1. CuCd2P2O8 in #2: r2SCAN incompressibility 83 GPa
2. Pd9Sb2Te in #123: r2SCAN L* 83, a* 1, b* value 2, C* (CIELAB color) 2
3. La2OSe2 in #72: r2SCAN hole effective mass along [001] 0.41 m₀, hole effective mass along the a axis 1.0 m₀, hole effective mass along b 2.3 m₀
4. Al3AuPd2Hf3 in #189: r2SCAN λ at the reflectance dip 520 nm, reflectance at the dip 50 %
5. InCu2F6 in #2: r²SCAN+U closest Cu–F contact distance 1.87 angstrom, closest In–F contact distance 2.08 angstrom
6. Mn2Cr6V in #12: r2SCAN theoretical E_gap 0.00 eV
7. La2Sc2As2O in I4/mmm: r2SCAN stiffness matrix element C11 181 GPa, stiffness matrix element C12 75.5 GPa, stiffness matrix element C13 54.1 GPa, stiffness matrix element C33 124 GPa, stiffness matrix element C44 42.0 GPa, stiffness matrix element C66 79.6 GPa
8. K2CrF6 in P63mc: r²SCAN+U ΔH_f -2.98 eV/atom